DFT results

When cesium manganese fluoride (Cs2MnF6) in No. 164 is calculated with LDA, the largest atomic spin magnetic moment is 2.632 Bohr magnetons.
We ran SCAN+rVV10 on niobium zirconium tungsten carbide (NbZrW2C4) in No. 74 (ordered Imma structure with 62% unlike-atom pairs) and found that its electronic density of states near the Fermi level (within about 0.4 eV) is 0.373 states/eV per atom.
When Sn3HfS3Se5 in No. 156 is calculated with rev-vdW-DF2, the cell volume per atom is 24.8 Å³/atom.
When scandium indium aluminum nitride (Sc2In3AlN6) in No. 156 (+3.6% biaxial strain parallel to (0001)) is calculated with HSE06, the computed Eg (direct) is 2.327 eV, the energy relative to the unstrained structure is 40.87 meV/atom and the mean biaxial stress (tension positive) is 15.31 GPa.